DFT results

r2SCAN+rVV10 gives FeGe₂F₆ (P-1) (under biaxial strain of -3% in the (001) plane) a computed band-gap energy of 1.2 eV.
MS2 predicts that In₃S₄ (Fd-3m) has a computed band-gap energy of 0.0 eV.